With DFT (LDA), we obtain for Ge3Si5 (Cmm2) (at 6 GPa) a computed bandgap of 0.3 eV.

With DFT-PBEsol, we obtain for a 2D sheet of SnTa$_{2}$S$_{4}$Se$_{2}$ a nearest-neighbor distance averaged over all atoms of 2.522 Å, a thickness between the outermost atoms of 4.002 Å, a unit cell dimension a of 3.233 Å, a lattice parameter b of 20.27 Å and a mean Sn-site bond distance (CN = 4) of 2.769 Å.

Calculations on SrCaRu2O6 (Imm2) (+2% uniaxial strain along [100], other dimensions held) with DFT-r2SCAN yield a magnetic moment per atom of 0.4 μ_B/atom.

Calculations on Co$_{2}$NiPt$_{3}$ (No. 164) with EAM (force field) yield a volume of 12 Å3/atom.

Calculations on Ca$_{3}$Ni$_{2}$O$_{5}$ (No. 8) with PBE+U yield a unit cell dimension a of 20.71 Å, a lattice parameter b of 3.780 Å, a cell length c of 3.267 Å and a lattice parameter β (conventional cell) of 98.20 degrees.

With PBEsol+D3, we obtain for Ag$_{4}$Br$_{3}$Cl (No. 221) (in the Na$_{4}$Br$_{3}$Cl lattice) a computed bandgap of 0.4 eV.

With DFT-r2SCAN, we obtain for GaAlNP (No. 156) (under biaxial strain of +1% in the (0001) plane) a ΔE vs. the undeformed cell of 2.497 meV per atom and a mean in-plane normal stress in the tension-positive convention of 2.687 GPa.

With PBE+D3(BJ), we obtain for InSe (indium monoselenide) (No. 194) a theoretical density of 6.423 g cm⁻³, a nearest-neighbor distance averaged over all atoms of 2.934 Å, a unit cell dimension a of 3.993 Å, a cell length c of 7.257 Å and a shortest interatomic distance involving In of 2.934 Å. When InSe (rhombohedral, R3m) is measured, the density is 5.53 g/cm³.